DFT results

DFT-r2SCAN predicts that Cu6Sn2BiSb [P-6m2, no. 187] has a reflectivity at 589 nm of 74.44 %, a n(589 nm) of 1.823, a n(193 nm) of 0.866 and an extinction coefficient at 193 nm of 2.081.